At the r²SCAN-L level, AlAg$_5$Zn$_2$ in I4/mmm, no. 139 (remark: doubtful: the k-mesh, or the interpolation on it, may be too coarse) shows a density of states within about 0.2 eV of the Fermi energy of 0.231 states/eV per atom.

At the PBEsol level, TcF$_6$ in R$\bar{3}$, no. 148 (remark: doubtful: a missing or small moment may come from starting with too little spin, or none) shows a density of states within about 0.2 eV of the Fermi energy of 1.727 states/eV per atom.